Formula	Space group	Case	Functional	Remark	Result
Mg₂CsI₅	C2	-	r²SCAN	doubtful	hole effective mass (harmonic mean over directions) 2.676 m_e
C₄H₆N₂S₄	P1̄	at 1 GPa	r²SCAN+D3(BJ)	-	volume 11.9 Å³ per atom
PbMg₃SrN₄	Cm	-	MS-PBEl	-	volume 15.0 Å³ per atom
Co₂RuMgC	P4/mmm	-	optPBE-vdW	-	DOS within ~0.2 eV of E_F 0.983 states/eV per atom; spin polarisation near the Fermi level -2.60 %; largest atomic spin magnetic moment 0.330 μB
Cu2CdSnSe4	Pmm2	-	WC	-	DOS within ~0.2 eV of E_F 0.098 states/eV per atom
AlAgFBr₃	P1	-	MS2	-	hole effective mass (harmonic mean over directions) 1.839 m_e
Ti2Co3Ag2	R3m	-	GGA-PBEsol	doubtful: two programs disagree under PBEsol	net magnetization 0.33 Bohr magnetons per atom
Cu₂CoSc₃	P4/mmm	-	GGA-PBEsol	-	volume 15.9 Å³ per atom
TaV5Rh2	P-4m2	+2% biaxial strain in the (001) plane	DFT-LDA	-	calculated electronic band gap 0.00 eV
KAlSiO4	I-4	-1.5% biaxial strain in the (001) plane	HSE	-	calculated electronic band gap 6.49 eV
PtTi₂SiGe	Immm	-	r²SCAN	-	calculated density 8.551 g cm⁻³; mean nearest-neighbour distance 2.467 angstrom; a 7.657 angstrom; b-axis length 8.909 angstrom; length of lattice vector c 8.917 angstrom
SnNiCu₂	P4/mmm	-4.5% uniaxial strain along [110]	GGA-PBEsol	-	lowest optical phonon frequency at Γ (imaginary shown as negative) 117.5 cm⁻¹